ordered Hg<sub>0.5</sub>Cd<sub>0.5</sub>O [R-3m] / r²SCAN+rVV10 / relative total energy ΔE of the chalcopyrite structure: 165 meV atom⁻¹